Simulation summary

W₂B₃ in Imm2, #44
functional: DFT-r2SCAN
maximum distance from W to its first-shell neighbors: 2.410 Å

W₄S₄Te₃Se in Cm, #8, -1.6% axial strain in the [010] direction
functional: r²SCAN+D3(BJ)
maximum distance from W to its first-shell neighbors: 2.700 Å
average Poisson strain: 0.281 %

TaW₃Se₈ in Imm2, #44, +1% axial strain in the [100] direction
functional: r²SCAN+D3(BJ)
maximum distance from W to its first-shell neighbors: 2.548 Å
average Poisson strain: -0.168 %

WMo₃VC₅ in Amm2, #38, +1% axial strain in the [001] direction
functional: DFT-r2SCAN
maximum distance from W to its first-shell neighbors: 2.193 Å
average Poisson strain: -0.225 %

MoWGe₄ in Cmmm, #65, at 12 GPa
functional: DFT-r2SCAN
maximum distance from W to its first-shell neighbors: 2.710 Å
relative volume variation: -5.562 %

Sr₂MnWO₆ in P2₁/c, #14, (100) biaxial strain, ε = +0.8%
functional: DFT-HSE06
remark: not the ground state
maximum distance from W to its first-shell neighbors: 1.920 Å
out-of-plane strain normal to (100): -0.632 %

W₃Mo₂ in Fmmm, #69, +1.5% axial strain in the [001] direction
functional: DFT-r2SCAN
maximum distance from W to its first-shell neighbors: 2.763 Å
average Poisson strain: -0.443 %

W4Te7S in Pm, +0.75% biaxial strain in the (001) plane
functional: r²SCAN+D3(BJ)
maximum distance from W to its first-shell neighbors: 2.931 Å
out-of-plane strain normal to (001): -0.760 %